DFT results

amorphous InGaZnO4 of low density (4.75 g/cm³), mean spectrum of 64 random O atoms, defect-free, 1 eV broadening, energy scale calibrated to ZnO's measured peak / r²SCAN with a full core hole (remark: not checked against measurements; a learned potential made the glass) / height of the only peak in the O K-edge absorption cross-section: 0.91 Mb